Calculations on BaZnTe2O7 (space group Ama2) with r²SCAN yield an elastic constant C11 of 233 GPa, an elastic constant C12 of 53.7 GPa, an elastic constant C13 of 59.9 GPa, an elastic constant C22 of 100 GPa, an elastic constant C23 of 32.7 GPa and an elastic constant C33 of 245 GPa.